{"formula": "scandium(III) sulfide (Sc2S3)", "sg": "R-3c", "xc": "DFT-r2SCAN", "computed electronic band gap [eV]": 1.90, "experimental value": "Sc2S3 (Fddd): band gap 2.8 eV"}
{"formula": "ceria (CeO2)", "case": "slab cut parallel to the (111) plane, thickness of about 9 Å, with substitution of the outermost O by S", "xc": "DFT-HSE06", "computed electronic band gap [eV]": 2.20}
{"formula": "Sc2ZrPd3", "sg": "P4/mmm", "xc": "DFT-PBEsol", "computed electronic band gap [eV]": 0.00}
{"formula": "Cd2SSe", "sg": "Pmmn", "xc": "N12-SX", "computed electronic band gap [eV]": 0.49}
{"formula": "Ti2TaNbN4", "sg": "I4/mmm", "case": "(100) surface, 8.6 Å film", "xc": "DFT-PBEsol", "computed electronic band gap [eV]": 0.00}
{"formula": "LaAuAsH", "sg": "P3m1", "xc": "r2SCAN+rVV10", "computed electronic band gap [eV]": 0.58}
{"formula": "CoCrAs2", "sg": "Pmn21", "case": "(010)-oriented surface, slab thickness = 10.7 Å", "xc": "HISS", "computed electronic band gap [eV]": 0.00}
{"formula": "YNiGa2", "sg": "Cmcm", "xc": "HISS", "computed electronic band gap [eV]": 0.00}
{"formula": "MgBeCd4Zn2Te8", "sg": "Cm", "xc": "DFT-HSE06", "computed electronic band gap [eV]": 1.86}
{"formula": "FeRuAg2O8", "sg": "I-4", "xc": "DFT-HSE06", "remark": "doubtful", "computed electronic band gap [eV]": 0.41}
{"formula": "Y6RuRh5", "sg": "Cmmm", "case": "(010)-oriented surface, slab thickness = 14.3 Å", "xc": "DFT-r2SCAN", "computed electronic band gap [eV]": 0.00}
{"formula": "SbSeS", "sg": "Cm", "xc": "HSE06+D3", "computed electronic band gap [eV]": 1.48}